Simulation summary

HSE predicts that monoclinic Al1 Ga3 Mg2 O8 [Cm, No. 8] has a mean Al–neighbor distance (6 nearest neighbors) of 1.932 angstrom and a mean Ga–neighbor distance (6 nearest neighbors) of 1.992 angstrom.

r²SCAN predicts that orthorhombic Al1 Fe4 Mn2 Sn5 [Immm, No. 71] has a mean Al–neighbor distance (6 nearest neighbors) of 2.603 angstrom.

GGA-PBEsol predicts that monoclinic Al2 As1 Bi1 Te4 [P2/m, No. 10] has a mean Al–neighbor distance (6 nearest neighbors) of 2.895 angstrom.

HSE predicts that triclinic Al3 Ga1 O12 Y4 [P-1, No. 2] has a mean Al–neighbor distance (6 nearest neighbors) of 1.915 angstrom.